Simulation summary

## LiSbSe2 (space group P4/nmm)
PBE+D3(BJ) results
formation energy from the elements: -0.6 eV atom⁻¹

## SnSO4 (space group Pnma)
SevenNet-0 (machine-learned potential) results
remark: doubtful: it includes the strain energy of another functional's geometry
formation energy from the elements: -1.4 eV atom⁻¹
measured: formation enthalpy = -887 kJ/mol (298.15 K)